PBEsol gives a step kink (step edge ∥ [11̄1]) on the (110) surface of Mo (molybdenum) (Im3̄m) (unreconstructed, from vicinal (13 11 4̄) and (11 7 2̄) surfaces, kink spacings 9.0 and 7.2 Å, terrace widths 9.2 and 8.6 Å, averaged over the two kink types) (remark: the same calculation in r2SCAN+rVV10 missed its lab check) a kink creation energy of 302 meV, a mean thermal kink spacing x_0 (independent-kink estimate, 25 °C) of 17000 nm, a mean thermal kink spacing x_0 (independent-kink estimate, 200 °C) of 230 nm and a mean thermal kink spacing x_0 (independent-kink estimate, 400 °C) of 25 nm.
LDA on rescaled PBEsol geometries predicts that a step-edge kink (close-packed B step with triangular microfacets) on the (111) facet of Ir (iridium) (Fm3̄m) (derived from the unreconstructed high-index (13 15 7) face with one kink every 9.5 Å and 7.8 Å wide terraces) (remark: the same calculation in r2SCAN+rVV10 missed its lab check; not converged with the slab's thickness or the k-mesh) has a kink creation energy of 365 meV, a mean thermal kink spacing x_0 (independent-kink estimate, 25 °C) of 200000 nm, a mean thermal kink spacing x_0 (independent-kink estimate, 200 °C) of 1000 nm and a mean thermal kink spacing x_0 (independent-kink estimate, 400 °C) of 74 nm.
LDA on rescaled PBEsol geometries predicts that a kink in the {100}-microfaceted close-packed step (A step) on the (111) surface of Rh (elemental rhodium) (Fm3̄m) (derived from the unreconstructed high-index (9 7 13) face with one kink every 6.7 Å and 8.9 Å wide terraces) (remark: the same calculation in r2SCAN+rVV10 missed its lab check) has a kink creation energy of 246 meV, a mean thermal kink spacing x_0 (independent-kink estimate, 25 °C) of 2000 nm, a mean thermal kink spacing x_0 (independent-kink estimate, 200 °C) of 57 nm and a mean thermal kink spacing x_0 (independent-kink estimate, 400 °C) of 9.6 nm.
r2SCAN+rVV10 on rescaled PBEsol geometries gives a kink along the alternating A/B close-packed steps between (0001) terraces of Ru (elemental ruthenium) (P6₃/mmc) (non-reconstructed (1̄ 3 2̄ 18) vicinal slab, 6.7 Å kink separation, 8.4 Å terrace width, mean value for step types A and B) (remark: this method missed its lab check) a kink creation energy of 309 meV, a mean thermal kink spacing x_0 (independent-kink estimate, 25 °C) of 23000 nm, a mean thermal kink spacing x_0 (independent-kink estimate, 200 °C) of 270 nm and a mean thermal kink spacing x_0 (independent-kink estimate, 400 °C) of 28 nm.